With PBEsol, we obtain for a (100)-oriented CeFeCoGe2 surface in I-4m2, no. 119 (film 4.0 angstroms in thickness) (remark: doubtful) a surface energy of 1.53 J/m².